{"formula": "Cu2CdSnSe2Te2", "sg": "Fmm2", "case": "Zn substituting for Cu, 1 in 8", "xc": "r2SCAN meta-GGA", "unit-cell parameter a [angstrom]": 8.652, "lattice constant b [angstrom]": 8.578, "cell parameter along the c axis [angstrom]": 11.96, "average distance from the impurity site to the 4 nearest atoms [angstrom]": 2.579, "relative variation of the volume per atom [%]": 1.506}
{"formula": "MgYRh", "sg": "Pnma", "case": "Ag substituting for Mg, 1 in 8", "xc": "r2SCAN meta-GGA", "unit-cell parameter a [angstrom]": 7.038, "lattice constant b [angstrom]": 4.082, "cell parameter along the c axis [angstrom]": 8.530, "average distance from the impurity site to the 12 nearest atoms [angstrom]": 3.059, "relative variation of the volume per atom [%]": -0.664}
{"formula": "Cd2Zn3Se5", "sg": "I-4m2", "xc": "HSE06 hybrid DFT", "unit-cell parameter a [angstrom]": 4.139, "cell parameter along the c axis [angstrom]": 29.62, "density [g/cm^3]": 5.339, "mean nearest-neighbour (NN) spacing [angstrom]": 2.530, "shortest interatomic distance d_min [angstrom]": 2.484}
{"formula": "TaFeRhZn", "sg": "F-43m", "xc": "r2SCAN meta-GGA", "unit-cell parameter a [angstrom]": 6.020}